compound & symmetry & theory & result \\
\hline
FeMg4O5 & P-1, #2 & HSE & computed direct gap Eg^dir 2.86 eV \\
BaMg4Sc & F-43m, #216 & r²SCAN & Drude plasma energy ħΩ_p 3.16 eV; vF,rms 3.96 ×10⁵ m/s; product of resistivity and mean free path 20.5 ×10⁻¹⁶ Ω m² \\